First-principles data

The (0001) surface of ThAl2Si in P-3m1 was studied in r²SCAN, where its H2 dissociation barrier starting from the gas-phase molecule at the r2SCAN level equals 0.84 eV, its r2SCAN saddle-point energy for H2 dissociation equals 0.84 eV and its r2SCAN energy of H2 fragments coadsorbed on neighboring sites equals 0.05 eV.

GaN, doped with 10^17.8 cm⁻³ Mg, grown at 900 °C with anion share 1 and 10^0 bar of hydrogen, annealed at 900 °C was studied in r2SCAN (remark: hydrogen from H2 or its compound with the anion, whichever gives it the lower chemical potential), where its Fermi level at 300 K equals 0.180 eV and its acceptor ionization energy EA equals 0.218 eV.